{"compound": "amorphous In-Zn oxide (In:Zn = 1:1)", "system": "In atom (with a share of the trapped electrons; neighbours O at 2.13, 2.21, 2.29 and 2.36 Å; nearest metal Zn at 2.83 Å; 1.67 Å from the defect) at an O vacancy (charge 0; the missing O was bonded to 2 In and 1 Zn; nearest metals Zn at 1.7 Å, In at 1.7 Å, In at 2.1 Å, In at 3.2 Å and In at 3.4 Å)", "method": "LAK on r²SCAN geometries", "remark": "such values missed their lab check, which had only other elements; a learned potential made the glass; the sign means little, as η is near 1", "¹¹⁵In C_Q [MHz]": -188, "quadrupole asymmetry parameter η": 0.88}
{"compound": "amorphous InGaZnO4 (cooled at 3 K/ps)", "system": "In atom (bonded to 6 O at 2.09 to 2.31 Å), defect-free, quenched sample 2", "method": "LAK on r²SCAN geometries", "remark": "such values missed their lab check, which had only other elements; a learned potential made the glass", "¹¹⁵In C_Q [MHz]": -182}
{"compound": "amorphous In-Ga-Zn-O (In:Ga:Zn = 4:2:3)", "system": "In atom (bonded to 6 O; 2.55 Å from the defect) at an O vacancy holding one H (charge +1; as H on metal; the missing O was bonded to 2 In and 2 Zn; nearest metals Zn at 1.8 Å, Zn at 1.9 Å, In at 2.0 Å, In at 2.6 Å and In at 3.7 Å)", "method": "DFT-r2SCAN", "remark": "such values missed their lab check, which had only other elements; a learned potential made the glass", "¹¹⁵In C_Q [MHz]": -226, "quadrupole asymmetry parameter η": 0.60}
{"compound": "amorphous In-Ga-Zn-O (In:Ga:Zn = 2:1:2)", "system": "In atom (with a share of the trapped electrons; neighbours O at 2.16, 2.20, 2.25, 2.27 and 2.28 Å; nearest metal Ga at 2.98 Å; 1.94 Å from the defect) at an O vacancy (charge 0; the missing O was bonded to 2 In and 2 Zn; nearest metals Zn at 1.6 Å, Zn at 1.7 Å, In at 1.9 Å, In at 2.6 Å and Ga at 3.4 Å)", "method": "HSE06 on r²SCAN geometries", "remark": "such values missed their lab check, which had only other elements; a learned potential made the glass", "¹¹⁵In C_Q [MHz]": -156, "quadrupole asymmetry parameter η": 0.29}
{"compound": "amorphous In2O3", "system": "In atom (bonded to 4 O; 3.84 Å from the defect) at an O vacancy (charge 0; the missing O was bonded to 3 In; nearest metals In at 1.7 Å, In at 2.0 Å, In at 2.6 Å, In at 3.8 Å and In at 3.8 Å)", "method": "DFT-r2SCAN", "remark": "such values missed their lab check, which had only other elements; a learned potential made the glass; it may ionize in a larger cell", "¹¹⁵In C_Q [MHz]": -183, "quadrupole asymmetry parameter η": 0.18}
{"compound": "amorphous In-Ga-Zn-O (In:Ga:Zn = 3:1:1)", "system": "In atom (with a share of the trapped electrons; neighbours O at 2.14, 2.17, 2.20 and 2.34 Å; nearest metal Ga at 2.73 Å; 1.45 Å from the defect) at an O vacancy (charge 0; the missing O was bonded to 2 In, 1 Ga and 1 Zn; nearest metals In at 1.4 Å, Ga at 1.7 Å, Zn at 2.5 Å, In at 2.5 Å and In at 3.7 Å)", "method": "LAK on r²SCAN geometries", "remark": "such values missed their lab check, which had only other elements; a learned potential made the glass", "¹¹⁵In C_Q [MHz]": -168, "quadrupole asymmetry parameter η": 0.31}
{"compound": "amorphous In-Ga-Zn oxide (In:Ga:Zn = 2:1:1)", "system": "In atom (bonded to 5 O at 2.06 to 2.47 Å), defect-free, quenched sample 1", "method": "r²SCAN with semicore states", "remark": "such values missed their lab check, which had only other elements; a learned potential made the glass", "¹¹⁵In C_Q [MHz]": 318}
{"compound": "amorphous In-Ga-O with In:Ga = 3:1", "system": "In atom (bonded to 6 O; 3.88 Å from the defect) at an O vacancy (charge +2; the missing O was bonded to 4 In and 1 Ga; nearest metals Ga at 2.2 Å, In at 2.2 Å, In at 2.4 Å, In at 2.5 Å and In at 2.6 Å)", "method": "DFT-r2SCAN", "remark": "such values missed their lab check, which had only other elements; a learned potential made the glass; includes a lasting rearrangement of the glass", "¹¹⁵In C_Q [MHz]": 231, "quadrupole asymmetry parameter η": 0.68}
{"compound": "amorphous In-Ga-Zn-O (In:Ga:Zn = 3:1:2)", "system": "In atom (bonded to 5 O; 3.58 Å from the defect) at an O vacancy holding one H (charge -1; as H on metal; the missing O was bonded to 2 In, 1 Ga and 1 Zn; nearest metals Zn at 1.9 Å, Ga at 2.0 Å, In at 2.1 Å, In at 2.4 Å and Ga at 3.4 Å)", "method": "HSE06 on r²SCAN geometries", "remark": "such values missed their lab check, which had only other elements; a learned potential made the glass; it may ionize in a larger cell; metals trap two of the electrons, and in HSE06 such forms are almost never as stable as charge +1", "¹¹⁵In C_Q [MHz]": -185}
{"compound": "amorphous In-Ga-O with In:Ga = 1:1", "system": "In atom (bonded to 6 O at 2.10 to 2.36 Å) (the higher in coupling of 2 such), quenched, defect-free, sample ID 3", "method": "LAK on r²SCAN geometries", "remark": "such values missed their lab check, which had only other elements; a learned potential made the glass", "¹¹⁵In C_Q [MHz]": 158}
{"compound": "amorphous In-Ga-Zn-O (In:Ga:Zn = 4:1:1)", "system": "In atom (bonded to 6 O; 3.28 Å from the defect) at an O vacancy holding one H (charge -1; as H on metal; the missing O was bonded to 2 In and 1 Ga; nearest metals In at 1.7 Å, In at 1.8 Å, In at 2.1 Å, In at 3.0 Å and In at 3.6 Å)", "method": "LAK on r²SCAN geometries", "remark": "such values missed their lab check, which had only other elements; a learned potential made the glass; it may ionize in a larger cell; metals trap two of the electrons, and in HSE06 such forms are almost never as stable as charge +1; the sign means little, as η is near 1", "¹¹⁵In C_Q [MHz]": 215}
{"compound": "amorphous In-Ga-Zn-O (In:Ga:Zn = 10:1:1)", "system": "In atom (bonded to 5 O; 3.42 Å from the defect) at interstitial H (charge -1; as a hydroxyl; nearest metals Zn at 2.5 Å, In at 2.6 Å, In at 2.7 Å, In at 3.4 Å and In at 3.6 Å)", "method": "HSE06 on r²SCAN geometries", "remark": "such values missed their lab check, which had only other elements; a learned potential made the glass; it may ionize in a larger cell; metals trap two of the electrons, and in HSE06 such forms are almost never as stable as charge +1; includes a lasting rearrangement of the glass; the sign means little, as η is near 1", "¹¹⁵In C_Q [MHz]": 274}
{"compound": "amorphous In-Ga-Zn-O (In:Ga:Zn = 5:1:3)", "system": "In atom (bonded to 6 O; 3.95 Å from the defect) at an O vacancy holding two H (charge 0; as two H on metals; the missing O was bonded to 3 In and 1 Ga; nearest metals Ga at 1.9 Å, In at 2.3 Å, In at 2.3 Å, In at 2.4 Å and In at 3.5 Å)", "method": "HSE06 on r²SCAN geometries", "remark": "such values missed their lab check, which had only other elements; a learned potential made the glass; the sign means little, as η is near 1", "¹¹⁵In C_Q [MHz]": -139}
{"compound": "amorphous In-Zn-O with In:Zn = 1:2", "system": "In atom (with a share of the trapped electrons; neighbours O at 2.08, 2.09 and 2.14 Å; nearest metal Zn at 2.77 Å; 1.24 Å from the defect) at an O vacancy (charge 0; the missing O was bonded to 3 In and 1 Zn; nearest metals In at 1.2 Å, Zn at 2.1 Å, In at 2.3 Å, In at 3.1 Å and In at 3.2 Å)", "method": "DFT-r2SCAN", "remark": "such values missed their lab check, which had only other elements; a learned potential made the glass; the structure isn't a minimum in HSE06", "¹¹⁵In C_Q [MHz]": -159, "quadrupole asymmetry parameter η": 0.71}
{"compound": "amorphous In-Ga-Zn oxide (In:Ga:Zn = 2:2:1)", "system": "In atom (bonded to 5 O at 2.11 to 2.30 Å), defect-free, quenched sample 8", "method": "DFT-r2SCAN", "remark": "such values missed their lab check, which had only other elements; a learned potential made the glass", "¹¹⁵In C_Q [MHz]": 263, "quadrupole asymmetry parameter η": 0.78}